DFT results

At the DFT-PBEsol level, a (100)-oriented surface of Ti$_{2}$GeSi$_{3}$ in C2, No. 5 (6.3 Å film) shows a mean distance to the nearest neighbour of 2.542 Å, a distance between the film's outermost nuclei of 4.438 Å and a shortest distance between two atoms of 2.506 Å.
At the DFT-PBEsol level, a Nb dopant on a vanadium site ($\mathrm{Nb_{V}}$) in VMoB$_{4}$ in Pmmm, No. 47 (1 in 4) shows a lattice constant a of 3.035 Å, a lattice constant b of 3.137 Å, a lattice constant c of 5.261 Å, a mean distance from the doped site to its 12 nearest neighbours of 2.378 Å and a change in volume per atom of 2.177 %.
At the DFT-PBE level, a (11$\bar{2}$0)-oriented surface of RhCo in R$\bar{3}$m, No. 166 (5.3 Å film) shows a mean distance to the nearest neighbour of 2.482 Å, a distance between the film's outermost nuclei of 3.912 Å and a shortest distance between two atoms of 2.439 Å.
Experimentally, bulk Al2O3 (phase not stated) has a band gap of 9.0 eV. At the HSE06@PBE level, a (11$\bar{2}$0)-oriented surface of aluminium oxide in R$\bar{3}$, No. 148 (4.8 Å film) shows a calculated band gap of 5.27 eV.
According to DFT-PBEsol, a (11-20) film of elemental bismuth (about 12 Å thick, with In for the outermost Bi) has a work function of 3.79 eV.
Experimentally, bulk GeTe (R3m) has an optical gap of 0.8 eV (crystalline, approximate absorption edge, probably Burstein-shifted above the true gap). At the optB88-vdW level, the (11-20) surface of alpha-GeTe in R3m (12.5 Å film) shows a calculated band gap of 0.65 eV.
According to DFT-PBEsol, neutral antisite Ti on the Mo sublattice ($\mathrm{Ti_{Mo}}$) in La$_{2}$TiMoN$_{4}$ in P$\bar{6}$m2, No. 187 (32-atom cell) has a mean outward shift of the defect site's first shell of neighbours of 0.018 Å and a largest shift of a host atom of 0.042 Å.
According to DFT-PBEsol, an Al dopant on a Sn site ($\mathrm{Al_{Sn}}$) in kesterite copper zinc tin selenide (1 in 4) has a substitution energy of -1.07 eV.
According to DFT (LDA), a (001)-oriented surface of CuAl$_{4}$ in Immm, No. 71 (21.1 Å film) has a density of states within about 0.2 eV of the Fermi level of 0.388 states/eV per atom.
When Cu2O (Pn-3m) is measured, the band gap is 2.1 eV (298 K). At the DFT-r2SCAN level, Cu2O in Pn-3m shows a calculated widest gap near the Fermi level of 0.700 eV and a calculated gap between filled and empty levels of 0.700 eV.
According to vdW-DF-cx, a (110)-oriented surface of AgPS$_{3}$ in C2/m, No. 12 (11.3 Å film) has an ionization energy of 5.60 eV.
According to DFT-PBEsol, In$_{2}$Al$_{4}$P$_{3}$As$_{3}$ in Cm, No. 8 has a calculated widest gap near the Fermi level of 1.383 eV and a calculated gap between filled and empty levels of 1.383 eV.